Computed values

Q: What does r2SCAN give for witherite (barium carbonate)?
A: The E_f is -2.45 eV per atom.
When it is measured, the formation enthalpy is -1219 kJ/mol, or -2.527 eV/atom (witherite, 298 K).

Task: estimate the r2SCAN result for Nb4TlS2 (space group I4/mmm).
Answer: E_f -0.62 eV per atom

Task: estimate the r2SCAN result for Pb5HfSi4O15 (space group P1).
Answer: E_f -2.37 eV per atom

Task: estimate the r2SCAN result for SiTe2 (space group Ibam).
Answer: E_f -0.08 eV per atom

Task: estimate the r2SCAN result for PbLa2ZrO7 (space group Imma).
Answer: E_f -3.06 eV per atom

Task: estimate the PBEsol result for TiMoN2 (space group Pnma).
Answer: E_f -1.21 eV per atom

Task: estimate the r2SCAN result for MgNi18Pt33Ag8 (space group P-3m1).
Answer: E_f -0.13 eV per atom

Q: What does r2SCAN give for ZrV2N3 (space group Immm)?
A: The E_f is -1.47 eV per atom.

Task: estimate the r²SCAN+rVV10 result for LiGdHg10Se4S8 (space group P1).
Answer: E_f -0.46 eV per atom

Q: What does r²SCAN+rVV10 give for Al23VTe14S22 (space group P1)?
A: The E_f is -0.96 eV per atom.

Q: What does r2SCAN give for KZr4O2N3 (space group R-3m)?
A: The E_f is -2.25 eV per atom.

Task: estimate the r2SCAN result for Tb6FeSb2 (space group P-62m).
Answer: E_f -0.65 eV per atom